vanadium molybdenum chloride (VMoCl₆) (R-3, #148) by r2SCAN+U => E_f -1.3 eV per atom
strontium gallium uranium oxide (Sr₂GaUO₆) (P2₁/c, #14) by DFT-r2SCAN => E_f -3.1 eV per atom
TlTaS3 (Cmc21) by DFT-r2SCAN => E_f -0.9 eV per atom
La₃PI₃ (P-31m, #162) by r2SCAN+rVV10 => E_f -1.6 eV per atom
Li2NiMoO4 (C2/c) by r2SCAN+U => E_f -1.9 eV per atom
lanthanum platinum silicide (La₂PtSi₃) (C222₁, #20) by DFT-r2SCAN => E_f -1.1 eV per atom
sodium lithium aluminum fluoride (Na₂LiAlF₆) (Fm-3m, #225) by r2SCAN0 => E_f -3.5 eV per atom
tantalum nickel selenide (Ta₂NiSe) (P4/nmm, #129) by r2SCAN+rVV10 => E_f -0.4 eV per atom
Bi₂TeSe₂ (P-3m1, #164) by r2SCAN+rVV10 => E_f -0.3 eV per atom; vs observed: Bi2TeSe2 (R-3m): formation enthalpy -128 kJ/mol
rubidium tin sulfide (Rb₂Sn₂S₃) (I2₁3, #199) by r2SCAN+rVV10 => E_f -0.9 eV per atom
potassium sodium scandium telluride (KNaSc₂Te₄) (R-3m, #166) by r2SCAN+rVV10 => E_f -1.4 eV per atom
CaAg₂GeS₄ (Pmn2₁, #31) by DFT-r2SCAN => E_f -0.8 eV per atom
Sr5Pb2S2I10 (P3m1) by r2SCAN+rVV10 => E_f -1.6 eV per atom
chromium hafnium oxide (CrHf₂O₅) (C2/m, #12) by DFT-PBE => E_f -2.8 eV per atom
mercuric oxide (P3₁12, #151) by r2SCAN+D4 => E_f -0.4 eV per atom; vs observed: HgO (yellow, orthorhombic, Pnma): formation enthalpy -90.83 kJ/mol (298 K)
LaCu₂Zn₃ intermetallic (P6/mmm, #191) by DFT-r2SCAN => E_f -0.3 eV per atom
rubidium potassium iron sulfide (Rb₂KFe₂S₄) (Cmcm, #63) by DFT-r2SCAN => E_f -1.1 eV per atom
RaNiI6 (R-3m) by r2SCAN+rVV10 => E_f -0.8 eV per atom
Mn2FeCl6 (Pbcn) by r2SCAN+U+rVV10 => E_f -1.5 eV per atom
lanthanum manganese rhodium oxide (La₂MnRhO₆) (P2₁/c, #14) by DFT-PBE => E_f -2.4 eV per atom
calcium hafnium oxide (Ca₂Hf₅O₁₂) (P-1, #2) by DFT-PBE => E_f -3.4 eV per atom
NaMo₆Se₂S₆ (R-3, #148) by DFT-r2SCAN => E_f -0.8 eV per atom
Cs₆Na₂Sn intermetallic (Fm-3m, #225) by DFT-PBE => E_f 0.0 eV per atom
Rb2LiScCl6 (Fm-3m) by DFT-r2SCAN => E_f -2.4 eV per atom